DFT results

Q: What does SevenNet-0 (machine-learned potential) give for BaSrTiRuO6 in P4mm (1 + 1 superlattice)?
A: The heat of formation is -2.47 eV/atom.

Task: estimate the DFT-PBE result for WMnSrBaO₆ in F4̄3m (periodic 1/1 multilayer).
Answer: maximum site-projected spin moment 4.124 Bohr magnetons